{"compound": "Na23Sb7S32", "space_group": "C2", "method": "r2SCAN, harmonic", "r2SCAN wavenumber of the lowest Γ-point optical phonon (negative when imaginary) [cm⁻¹]": 20, "r2SCAN maximum zone-center phonon frequency without the nonanalytic correction [cm⁻¹]": 490, "lowest cell-doubling phonon frequency (r2SCAN, negative if imaginary) [cm⁻¹]": 11, "maximum phonon wavenumber at the r2SCAN level [cm⁻¹]": 490}
{"compound": "Cu2MgSnTe4", "space_group": "I-42m", "system": "(001) surface", "method": "r2SCAN+rVV10", "surface energy γ [J m-2]": 0.41}
{"compound": "Ba3LaPd4", "space_group": "P21/m", "method": "DFT (r2SCAN)", "mean atomic volume [A^3/atom]": 29.4}
{"compound": "Mn2Si", "space_group": "I4/mmm", "method": "DFT (r2SCAN)", "site magnetic moment (max.) [Bohr magnetons]": 2.70, "saturation magnetisation μ_0M_s [T]": 0.00, "magnitude of the spin polarization at the Fermi level [%]": 0.00, "FM stabilisation energy against the most favourable competing order [meV per magnetic atom]": -122}
{"compound": "MgNb7V7AsO32", "space_group": "P1", "method": "r2SCAN+U", "incompressibility [GPa]": 222}
{"compound": "K2La3Ge3", "space_group": "P63/mcm", "method": "r2SCAN+rVV10", "density ρ [g/cc]": 4.80, "formation energy with respect to competing phases [meV/atom]": 196, "energy of cohesion [eV atom⁻¹]": 3.86, "density of states at the Fermi energy [per eV per atom]": 0.52}
{"compound": "Ti5Si3B", "space_group": "P63/mcm", "method": "DFT (r2SCAN)", "ΔHf [eV atom⁻¹]": -0.83}
{"compound": "NaNdSe2", "space_group": "R-3m", "method": "r2SCAN+rVV10", "remark": "4f levels left out", "calculated Eg^dir [eV]": 2.81}
{"compound": "Be27PoS26", "space_group": "F-43m", "method": "a fit to the RPA's screening (on r2SCAN's bands)", "reciprocal screening length [Å⁻¹]": 1.31}
{"compound": "LiTiW3Si8N16", "space_group": "R3m", "method": "DFT (r2SCAN)", "ΔHf [eV atom⁻¹]": -1.14}
{"compound": "(112)-oriented NbPt3 surface", "space_group": "I4/mmm", "method": "DFT (r2SCAN)", "surface energy γ [J m-2]": 1.99}
{"compound": "Mg7Zn3Ni5O15", "space_group": "P1", "method": "r2SCANh", "calculated E_gap [eV]": 4.32}
{"compound": "KInHfTeSe6", "space_group": "P312", "method": "r2SCAN+rVV10", "mean atomic volume [A^3/atom]": 31.3}
{"compound": "Ir6Pt2B8IBr2", "space_group": "P-1", "system": "(001) surface", "method": "DFT (r2SCAN)", "work function φ [eV]": 5.58}
{"compound": "Zr3TlB5", "space_group": "R-3m", "system": "no spin", "method": "DFT (r2SCAN)", "density ρ [g/cc]": 7.81, "energy of cohesion [eV atom⁻¹]": 6.45, "density of states at the Fermi energy [per eV per atom]": 0.235}
{"compound": "ordered Mg0.25Hg0.5Cd0.25S", "space_group": "I-42m", "method": "r2SCAN+rVV10", "incompressibility [GPa]": 62}
{"compound": "AgHgTeI", "space_group": "Pmma", "system": "hydrogen at an interstitial site (H(i))", "method": "r2SCAN, against HSE06's band edges", "remark": "relaxed again to a c axis 6% longer than its try's", "donor ionisation energy (EC − ED) [eV]": 0.83, "acceptor ionization energy [eV]": 1.34, "energy separation between the deepest defect level and the nearest band edge [eV]": 0.83, "defect formation energy of interstitial hydrogen in the +1 charge state for EF at the top of the valence band [eV]": 0.62}
{"compound": "HgHfSe2", "space_group": "P-3m1", "method": "DD-r2SCANH with spin-orbit coupling", "lowest direct band-to-band transition energy minus band gap in DD-r2SCANH [eV]": 0.51}
{"compound": "NaWO3", "space_group": "R-3c", "method": "DFT (r2SCAN)", "G [GPa]": 96, "modulus of elasticity in tension [GPa]": 239}
{"compound": "Ho2ZrRe2Si3", "space_group": "Cmcm", "method": "DFT (r2SCAN)", "mean atomic volume [A^3/atom]": 18.5}
{"compound": "Sc2Ni7", "space_group": "R-3m", "method": "DFT (r2SCAN)", "incompressibility [GPa]": 171}
{"compound": "RbZr5ON5", "space_group": "P21/m", "method": "DFT (r2SCAN)", "formation energy with respect to competing phases [meV/atom]": 34, "density of states at the Fermi energy [per eV per atom]": 0.10}
{"compound": "MgFeIr2", "space_group": "Fm-3m", "method": "DFT (r2SCAN)", "density ρ [g/cc]": 13.83, "formation energy with respect to competing phases [meV/atom]": 16, "energy of cohesion [eV atom⁻¹]": 5.44, "density of states at the Fermi energy [per eV per atom]": 0.32}
{"compound": "Al2C", "space_group": "P63/mmc", "method": "the study of doping limits (r2SCAN, against HSE06's band edges)", "E_CBM − E_pin for n-type doping [eV]": -1.23, "p-type Fermi-level pinning energy above the valence-band maximum [eV]": -0.18, "doping limit (lesser of n-type and p-type) [eV]": -1.23}
{"compound": "YAgP2S6", "space_group": "Cc", "method": "r2SCAN+U+rVV10", "calculated Eg^dir [eV]": 2.34}
{"compound": "Cs2MgCd2Te4", "space_group": "Ibam", "method": "r2SCAN+rVV10", "ΔHf [eV atom⁻¹]": -0.99}
{"compound": "K3SiH3S2", "space_group": "I4cm", "method": "DFT (r2SCAN)", "self-trapped hole (STH) binding energy [eV]": 0.93, "depth of the in-gap state of the self-trapped hole [eV]": 2.01}
{"compound": "LiB22N22", "space_group": "C2/m", "method": "r2SCAN+D4", "remark": "the magnetic order is undecided", "site magnetic moment (max.) [Bohr magnetons]": 0.08, "saturation magnetisation μ_0M_s [T]": 0.03}
{"compound": "Li2UW2O10", "space_group": "P-1", "method": "DFT (r2SCAN)", "G [GPa]": 22, "modulus of elasticity in tension [GPa]": 53}
{"compound": "NaBiNiWO6", "space_group": "Pc", "method": "r2SCANh", "ΔHf [eV atom⁻¹]": -1.85}
{"compound": "radium carbonate", "space_group": "P21/m", "method": "r2SCAN+rVV10", "mean atomic volume [A^3/atom]": 16.6}
{"compound": "CuNi2O4", "space_group": "Fd-3m", "method": "DFT (r2SCAN)", "ΔHf [eV atom⁻¹]": -1.00}